formula & system & method & remark & result \\
\hline
the reaction CH3NCH2* → CH3NCH* + H* on Mo(321) & - & harmonic transition-state theory on r2SCAN+rVV10//rev-vdW-DF2 & the same calculation in rev-vdW-DF2 missed its lab check on barriers & log10 of the forward rate constant in s⁻¹ (200 °C) 8.7; log10 of the forward rate constant in s⁻¹ (300 °C) 9.5; log10 of the forward rate constant in s⁻¹ (400 °C) 10.1; log10 of the backward rate constant in s⁻¹ (300 °C, per site at unit coverages) 3.3; log10 of the reaction probability per collision from the gas (300 °C) 0.0 \\
wurtzite CdSe & substitutional P impurity at the Cd site, with the pure elements as reservoirs & HSE06 hybrid DFT & not checked against measurements & formation energy with Fermi level in mid gap 2.88 eV; most stable charge with Fermi level in mid gap 1 e; formation energy with Fermi level at valence band top (charge +3) 1.32 eV; formation energy with Fermi level at valence band top (charge +1) 2.09 eV \\
S-site C in free-standing 1T-HfS2 single layer & - & HSE06 hybrid DFT & the same atoms are lower as another defect; such sites, shapes and spins missed their lab check & net spin moment (charge 0) 0.0 μB; distance from the C atom to its nearest neighbour, S (charge 0) 1.90 Å; Bader charge of the C atom (charge 0) -1.40 e; net spin moment (charge -1) 1 μB; distance from the C atom to its nearest neighbour, Hf (charge -1) 2.15 Å; Bader charge of the C atom (charge -1) -1.49 e \\
aqueous-phase hydrolysis of the In-P linkage by water in the In(OH)2(H2O)-PH2 cluster representing InP & 2 further explicit waters, in pure water, hydrolysis & r2SCAN-D4/SMD//B3LYP-D4 & this method missed its lab check; the metal has fewer neighbors than in many solids, so may react far more easily than its film; the metal may hold too few waters; ωB97M-V's barriers on metals are below measured ones & Gibbs energy barrier at 25 °C (largest rise from the reactants or any minimum reached first) 79.4 kJ/mol; log10 of the Eyring rate per bond in s⁻¹ (25 °C, in pure water) -1.1 \\